wurtzite ZnO, H in an interstitial position neighboring a Sn dopant on a Zn site, overall spin moment 0 μB when the defect charge is +3, 1 μB when it is +2, metastable arrangement when it is +3 by DD-r²SCAN (remark: one charge is never the lowest (negative U); the pair isn't bound at some charges; one vibration describes it poorly; such values missed their lab check) => Huang Rhys factor (charge +3, from the geometry of charge +2) 45, effective phonon energy (charge +3, along the +3/+2 configuration coordinate) 48 meV, effective phonon energy (charge +2, along the +3/+2 configuration coordinate) 42 meV
Ge-I, substitutional Sb neighboring substitutional P, total spin moment of 1 μB in the +1 charge state and 0 μB in the 0 charge state by DD-r²SCAN (remark: one charge is never the lowest (negative U); it has rearranged away from the named sites; the pair isn't bound at some charges; one vibration describes it poorly; from an extrapolated curve; such values missed their lab check) => Huang Rhys factor (charge +1, from the geometry of charge 0) 43, Huang Rhys factor (charge 0, from the geometry of charge +1) 22
diamond cubic Si (Fd-3m), interstitial Si, overall spin moment 1 μB when the defect charge is +1, 0 μB when it is 0, metastable arrangement when it is +1 by r²SCAN (remark: one charge is never the lowest (negative U); one vibration describes it poorly; such values missed their lab check) => Huang Rhys factor (charge +1, from the geometry of charge 0) 20, effective phonon energy (charge +1, along the +1/0 configuration coordinate) 32 meV, Huang Rhys factor (charge 0, from the geometry of charge +1) 6.8, effective phonon energy (charge 0, along the +1/0 configuration coordinate) 20 meV
tetragonal SrTiO3 (I4/mcm), Zn dopant on a Ti site, total spin moment of 0 μB in the 0 charge state and 1 μB in the -1 charge state by HSE (remark: one charge is never the lowest (negative U); one vibration describes it poorly; depends on the cell's size; may include a distortion of the host itself; from an extrapolated curve; such values missed their lab check) => Huang Rhys factor (charge 0, from the geometry of charge -1) 54, Huang Rhys factor (charge -1, from the geometry of charge 0) 150
α-quartz SiO2, P dopant on a Si site neighboring a B dopant on a Si site, overall spin moment 1 μB when the defect charge is -1, 0 μB when it is -2, metastable arrangement when it is -1 by HISS (remark: one charge is never the lowest (negative U); the pair isn't bound at some charges; one vibration describes it poorly; such values missed their lab check) => Huang Rhys factor (charge -1, from the geometry of charge -2) 67, effective phonon energy (charge -1, along the -1/-2 configuration coordinate) 44 meV, Huang Rhys factor (charge -2, from the geometry of charge -1) 53, effective phonon energy (charge -2, along the -1/-2 configuration coordinate) 54 meV, emission width at 0 K (hole capture at charge -2) 0.51 eV
hafnium zirconium oxide (HfZrO4) (Pc), Rh dopant on a Hf site, overall spin moment 1 μB when the defect charge is -2, 0 μB when it is -3, metastable arrangement when it is -3 by DD-r²SCAN (remark: a lower electronic state was found; one vibration describes it poorly; such values missed their lab check) => Huang Rhys factor (charge -2, from the geometry of charge -3) 47, effective phonon energy (charge -2, along the -2/-3 configuration coordinate) 24 meV, Huang Rhys factor (charge -3, from the geometry of charge -2) 37, effective phonon energy (charge -3, along the -2/-3 configuration coordinate) 32 meV
monoclinic ZrO2, Tc dopant on a Zr site, total spin moment of 1 μB in the -2 charge state and 2 μB in the -3 charge state by r²SCAN (remark: the spin is unsure; a lower electronic state was found; one charge is never the lowest (negative U); one vibration describes it poorly; one charge would lose its carrier to a band; such values missed their lab check) => Huang Rhys factor (charge -2, from the geometry of charge -3) 61, effective phonon energy (charge -2, along the -2/-3 configuration coordinate) 24 meV, effective phonon energy (charge -3, along the -2/-3 configuration coordinate) 25 meV
wurtzite AlN, H in an interstitial position neighboring a Sc dopant on an Al site, overall spin moment 0 μB when the defect charge is +1, 1 μB when it is 0, metastable arrangement when it is +1 by DD-r²SCAN (remark: one charge is never the lowest (negative U); one vibration describes it poorly; such values missed their lab check) => Huang Rhys factor (charge +1, from the geometry of charge 0) 18, effective phonon energy (charge +1, along the +1/0 configuration coordinate) 219 meV, Huang Rhys factor (charge 0, from the geometry of charge +1) 29, effective phonon energy (charge 0, along the +1/0 configuration coordinate) 50 meV, emission width at 0 K (electron capture at charge +1) 0.47 eV